Computed values

zinc-blende aluminum phosphide, interstitial B (B<sub>i</sub>) by DD-RSH-CAM (remark: a lower state may be missing; this method missed its lab check) => donor level (1+/0) above E<sub>v</sub> 1.90 eV, donor level (1+/0) below E<sub>c</sub> 0.59 eV, acceptor level (0/1-) above E<sub>v</sub> 2.21 eV, acceptor level (0/1-) below E<sub>c</sub> 0.28 eV
4H-silicon carbide, interstitial N (N<sub>i</sub>) by r2SCAN with HSE06 band edges (remark: a lower state may be missing; the host's gap may be too narrow) => donor level (1+/0) above E<sub>v</sub> 1.00 eV, donor level (1+/0) below E<sub>c</sub> 2.14 eV, acceptor level (0/1-) above E<sub>v</sub> 2.24 eV, acceptor level (0/1-) below E<sub>c</sub> 0.90 eV
substitutional Re on the Mo site in freestanding 2H-MoS<sub>2</sub> monolayer by HSE (remark: depends on the cell's size; such values missed their lab check) => donor level (1+/0) above E<sub>v</sub> 1.55 eV, donor level (1+/0) below E<sub>c</sub> 0.67 eV, (+1/0) charge transition level relative to the vacuum level -4.82 eV
ordered In<sub>0.125</sub>Al<sub>0.875</sub>N (#8), interstitial W (W<sub>i</sub>), an ordered alloy by HSE (remark: a lower state may be missing; spin-orbit coupling matters here, and is left out; less sure for a partly filled d or f shell; a charge may not be stable; the host's gap may be too narrow; this method missed its lab check) => transition level (5+/4+) above E<sub>v</sub> 0.06 eV, transition level (5+/4+) below E<sub>c</sub> 4.49 eV
FeSi-type ruthenium monosilicide (#198), F dopant on a Si site (F<sub>Si</sub>) by r2SCAN with HSE06 band edges (remark: an unsure finite-size correction; spin-orbit coupling matters here, and is left out; a charge may not be stable; this method missed its lab check) => donor level (1+/0) above E<sub>v</sub> 0.45 eV, donor level (1+/0) below E<sub>c</sub> 0.29 eV
wurtzite GaN (P63mc), interstitial N, net spin 1 μB at charge +2 and 2 μB at charge +1 by DD-r2SCAN => double donor level (2+/1+) above E<sub>v</sub> 0.44 eV, double donor level (2+/1+) below E<sub>c</sub> 3.25 eV
diamond (carbon), substitutional Ga (Ga<sub>C</sub>) by G₀W₀@r2SCAN + r2SCAN relaxation energies (remark: the host's gap may be too narrow; not converged with the cell's size; not checked against measurements) => acceptor level (0/1-) above E<sub>v</sub> 1.25 eV
quartz (silica) (#154), Al dopant on a Si site (Al<sub>Si</sub>) by HSE (remark: a lower state may be missing; the host's gap may be too narrow; not checked against measurements) => donor level (1+/0) above E<sub>v</sub> 0.20 eV, donor level (1+/0) below E<sub>c</sub> 7.61 eV, acceptor level (0/1-) above E<sub>v</sub> 1.34 eV, acceptor level (0/1-) below E<sub>c</sub> 6.48 eV
interstitial S inside the layer in free-standing monolayer 2H-WS2 by HSE (remark: the same atoms are lower as another defect; such values missed their lab check) => double donor level (2+/1+) above E<sub>v</sub> -0.27 eV, double donor level (2+/1+) below E<sub>c</sub> 2.63 eV, (+2/+1) charge transition level relative to the vacuum level -6.38 eV, donor level (1+/0) above E<sub>v</sub> 0.49 eV, donor level (1+/0) below E<sub>c</sub> 1.87 eV, (+1/0) charge transition level relative to the vacuum level -5.62 eV
normal-density amorphous SiO<sub>2</sub> prepared by bond switching with a single Cu interstitial, mean over cells' lowest sites by r²SCAN (remark: not checked against measurements; the glass is a bond-switching model) => double donor level (2+/1+) above E<sub>v</sub> 0.48 eV, transition level (1+/1-) above E<sub>v</sub> 4.30 eV
monoclinic hafnium oxide, As dopant on an O site (As<sub>O</sub>), on the O site with 3 Hf neighbours at a mean 2.08 Å, net spin 0 μB at charge +1 and 1 μB at charge 0 by HISS (remark: it has rearranged away from the named sites; one charge is never the lowest (negative U); this method missed its lab check) => donor level (1+/0) above E<sub>v</sub> 4.22 eV, donor level (1+/0) below E<sub>c</sub> 2.36 eV
Pd on Pt's site in free-standing monolayer 1T-PtS2 by HSE (remark: such values missed their lab check) => acceptor level (0/1-) above E<sub>v</sub> 2.43 eV, acceptor level (0/1-) below E<sub>c</sub> 0.26 eV, (0/-1) charge transition level relative to the vacuum level -4.59 eV